Computed values

When a nearest-neighbor P_{Si}–v_{O} pair in zircon (ZrSiO4) (charge -3, atom: Zr with 7 O at 2.18 to 2.51 Å and 1 P at 2.40 Å, 2.4 Å from the defect) is calculated with r²SCAN, the ground-state partial charge on zirconium from Bader analysis is 2.37 e and the defect-induced change in the Bader charge on zirconium is -0.38 e.

When a nearest-neighbor F_{O}–Zr_{Y} pair in bixbyite Y2O3 (charge -2, on the Y site with 6 O at 2.25 to 2.33 Å, atom: Zr with 5 O at 2.09 to 2.86 Å, part of the defect) is calculated with r²SCAN (remark: the ground state's spin is unsure), the ground-state partial charge on zirconium from Bader analysis is 1.43 e.

We ran r²SCAN on C on O's site next to W on Hf's site in HfZrO4 (space group Pc) (polar orthorhombic phase, Hf and Zr in alternate (001) planes, charge -2, on the O site with 2 Hf at 2.13 to 2.25 Å and 2 Zr at 2.13 to 2.26 Å) and found that its Bader charge on a single Zr atom at 2.8 Å from the defect centre is 2.58 e, its Bader charge on a single O atom at 3.0 Å from the defect centre is -1.30 e, its average Bader charge of 2 O atoms 3.2 Å from the defect center is -1.33 e, its Bader charge on a single O atom at 3.4 Å from the defect centre is -1.34 e, its Bader charge on a single Zr atom at 3.5 Å from the defect centre is 2.54 e and its Bader charge on a single O atom at 3.6 Å from the defect centre is -1.33 e.

When a nearest-neighbor Ti_{Zr}–O_{i} pair in monoclinic ZrO2 (space group P21/c) (charge 0, atom: Zr with 8 O at 2.08 to 2.29 Å, 2.2 Å from the defect) is calculated with r²SCAN, the ground-state partial charge on zirconium from Bader analysis is 2.66 e and the defect-induced change in the Bader charge on zirconium is 0.00 e.